First-principles data

crystal	symmetry	system	theory	remark	cell spin magnetic moment [Bohr magnetons]	largest atomic spin magnetic moment [Bohr magnetons]
cubic niobium stannide	-	Cr$_{Nb}$, 1 out of 24	PBEsol	doubtful	2.124	1.311
2H-VSe2	P63/mmc	neutral O interstitial, 24-atom cell	N12	doubtful: the moment doesn't fit the electron count, so bands are partly filled on this k-mesh	4.812	0.796
chalcopyrite AGS	-	W$_{Ga}$, 1 out of 10	r2SCAN+D3(BJ)	-	1	0.533
cubic barium metastannate	-	Co$_{Sn}$, 1 out of 8	PBEsol	-	5	3.068
Al6P2AsSb3	P3m1	Sn substituting for Sb (site 1 of 3), 1 in 12	AM05	doubtful: the moment doesn't fit the electron count, so bands are partly filled on this k-mesh	0.556	0.149
calcium carbonate-IIIb	-	neutral Vac$_{Ca}$ (8-fold site), supercell of 40 atoms	MS-B86bl	-	2	0.252
hexagonal PbFrCO$_{3}$F	P$\bar{6}$m2	neutral Vac$_{Fr}$, supercell of 28 atoms	r2SCAN	-	1	0.110
yttrium rhodium fluoride (YRhF6)	R-3	neutral missing F atom (v_F), 32-atom simulation cell	PBEsol	-	1	0.638
scheelite-type SrMoO4	I41/a	Rb substituting for Sr, 1 in 4	r2SCAN	-	0.999	0.154
monoclinic CrSrF$_{5}$	C2/c	Cl$_{F}$ (site 3 of 3), 1 out of 20	r2SCAN	-	12	2.524
triclinic ordered Ga$_{0.8}$Al$_{0.2}$P$_{0.4}$As$_{0.6}$	P1	neutral Vac$_{Ga}$ (site 3 of 4), supercell of 30 atoms	mBEEF	doubtful: the moment doesn't fit the electron count, so bands are partly filled on this k-mesh	1.333	0.242
trigonal InIr$_{2}$O$_{6}$	P$\bar{3}$1m	neutral N$_{i}$, supercell of 27 atoms	HSEsol	-	6	0.784